Simulation summary

r2SCAN gives the (110) monoclinic SrZn2F6 surface (C2/m, no. 12) (F-terminated, with F and Zn beneath, from the bulk band edges) an E_vac − E_VBM of 7.9 eV.
r2SCAN predicts that the (311) spinel ZnAl2S4 surface (terminated by half a plane of Al, with 3 S beneath, from the bulk band edges) has an E_vac − E_CBM of 3.9 eV.
r2SCAN+rVV10 predicts that a random mixed crystal of WTe0.727S1.273 (R3m, no. 160) has a mean first-shell distance R for W–S pairs of 2.41 Å and a mean first-shell distance R for W–Te pairs of 2.72 Å.
HSE06 predicts that the (001) monoclinic C6H4Cl3CsN2O3 surface (P21/m, no. 11) (terminated by Cl (out of HCl), with Cl, C, C, H (out of HCl) and N beneath, from the bulk band edges) has an E_vac − E_CBM of 2.0 eV.